{"compound": "amorphous SiO2 with 4.1 OH groups per square nanometer", "system": "reaction O-H* + SiCl4 → O-SiCl3* + HCl (first ligand exchange), 1.45 nm² surface cell", "method": "rev-vdW-DF2//r2SCAN+rVV10", "remark": "r2SCAN+rVV10 missed its lab check on barriers; one patch of a glass that a learned potential made", "activation barrier (from the adsorbed state) [eV]": 1.14, "transition-state energy (relative to the separated reactants) [eV]": 0.58, "reverse barrier (from the adsorbed products) [eV]": 1.15, "overall barrier (largest rise from any state to a later one, desorption included) [eV]": 1.14}
{"compound": "Si(111), with one H on each top Si atom", "system": "etch step (*Si)3SiF + HF(g) + HF(g) → (*Si)2SiF2 + *SiH + HF(g) (HF breaking the Si-Si back bond, with a second HF as the proton's relay), 1.15 nm² cell", "method": "rev-vdW-DF2//r2SCAN+rVV10", "remark": "r2SCAN+rVV10 missed its lab check on barriers", "activation barrier (from the adsorbed state) [eV]": 1.81, "transition-state energy (relative to the separated reactants) [eV]": 1.16, "reverse barrier (from the adsorbed products) [eV]": 1.89}
{"compound": "Si(001)-2×1 surface with a single subsurface Ge atom beneath the reactive site, otherwise clean", "system": "reaction SiH2Cl* → SiHCl* + H* (decomposition of an adsorbed fragment; the group's H moves to a surface Si atom that is three or more bonds from its site, and its Si atom bonds to a surface Si atom that is two bonds from its site) at the two atoms of one dimer (Si-SiH2Cl and Si-Cl), 2.36 nm² surface cell", "method": "r2SCAN+rVV10", "remark": "this method missed its lab check on barriers; a bare dimer is flat rather than buckled in some state; a lower path may exist; a spin crossing wasn't calculated; its electronic state is in doubt", "activation barrier [eV]": 0.93, "reverse barrier [eV]": 1.65}
{"compound": "amorphous Si3N4 film surface with NH2 and NH site densities of 4.3 and 4.3 nm⁻², respectively", "system": "reaction RuCpEt(CO)2 → Ru(C5H5)Et(CO)* + CO (RuCpEt(CO)2 = dicarbonyl(cyclopentadienyl)(ethyl)ruthenium), 1.16 nm² supercell", "method": "optB88-vdW//r2SCAN+rVV10", "remark": "r2SCAN+rVV10 missed its lab check on barriers; an approximate top, which may be no true saddle; its edge-sharing tetrahedra may be unusually reactive; one patch of a glass that a learned potential made; the slab has a lower form", "activation barrier (from the adsorbed state) [eV]": 2.11, "transition-state energy (relative to the separated reactants) [eV]": 1.18}